First-principles data

Al₃P₂As (space group P3m1) was studied in MACE-MPA-0 (machine-learned potential), where its G_H equals 41.08 GPa, its VRH Young's modulus equals 107.4 GPa, its stiffness matrix element C11 equals 157.2 GPa, its stiffness matrix element C12 equals 64.91 GPa, its stiffness matrix element C13 equals 55.10 GPa and its stiffness matrix element C33 equals 169.1 GPa.